Task: estimate the r2SCAN result for polar orthorhombic (Pca21) ZrO2 with Ba on 3.12% of the cation sites and compensating vacancies on 1.56% of the O sites (stress-free, one quasi-random Zr31BaO63 cell, uniform polarization reversal with the polar and spacer layers swapping roles) (remark: not checked against measurements).
Answer: switching barrier E$_b$ 48.9 meV per formula unit, energy difference between the reversed and initial states at fixed dopant positions 25.9 meV per formula unit and spontaneous polarisation along c, taken as half the switched charge 46.2 μC/cm2

Task: estimate the HSE06 on r²SCAN+rVV10 geometries result for wurtzite AlN with 25% B on the cation sublattice, the B atoms occupying only every other basal plane (no applied stress, Al$_{36}$B$_{12}$N$_{48}$ supercell, polarization reversed uniformly by way of the layered hexagonal phase) (remark: not checked against measurements).
Answer: switching barrier E$_b$ 351.3 meV per formula unit

Task: estimate the LDA result for germanium-doped wurtzite AlN (18.8% of the cation sites) with 6.25% compensating cation vacancies (zero external stress, single Al$_{36}$Ge$_9$N$_{48}$ SQS cell, lowest-lying free (unconstrained) switching path found, 48-f.u. cell) (remark: not checked against measurements).
Answer: switching barrier E$_b$ 71.4 meV per formula unit

Task: estimate the HSE06 on r²SCAN+rVV10 geometries result for wurtzite GaN with Ca on 33.3% of the cation sites and Ta on 16.7% of the cation sites (stress-free, one quasi-random Ga24Ca16Ta8N48 cell, lowest unconstrained path found for polarization reversal in 48 formula units) (remark: not checked against measurements).
Answer: switching barrier E$_b$ 27.6 meV per formula unit